Calculations on the reaction P=O + HF → P(F)-OH of one molecule with one P=O bond in B/P co-doped amorphous silica (3 B and 2 P per 14 Si, Si28B6P4O75 supercell) (at one 1.45 Å bond picked as typical, with the attacked P bonded to O at 1.45, O at 1.57, O at 1.57 and O at 1.58 Å, and the double bond's O to P at 1.45 Å, the 2nd of 2 such, in the product) with r²SCAN+rVV10 (remark: the glass is a bond-switching model) yield a Bader charge of the attacked P of 3.81 e, a Bader charge of the double bond's O of -1.38 e, a Bader charge of the molecule's F of -0.82 e and a Bader charge of the transferred H of 0.66 e. Calculations on the reaction P-O + NH3 → P-NH2 + H-O of one molecule with one P-O bond in phosphorus-doped oxide (PSG) with 1 P per 8 Si (Si32P4O74 cell) (at one 1.57 Å bond picked as typical, with the attacked P bonded to 4 O, and the leaving O to 1 P and 1 Si at an angle of 134° to the bond, before the molecule comes) with r²SCAN+rVV10 (remark: the glass is a bond-switching model) yield a Bader charge of the attacked P of 3.77 e and a Bader charge of the leaving O of -1.59 e.